DFT results

HSE06 gives C on S's site next to F on S's site in 2H-MoS2 in P63/mmc (2H polytype, at the measured lattice, charge 0, C3v symmetry) an average distance between the defect C atom and 3 neighboring Mo atoms of 1.993 Å and an average distance between the defect F atom and 3 neighboring Mo atoms of 2.279 Å.